DFT results

- MgScCoNi3 [R3m]: LDA (remark: doubtful: it includes the strain energy of another functional's geometry) enthalpy of mixing ΔH_mix from the F-43m end members MgScNi4 and MgScCo4 32.03 meV per atom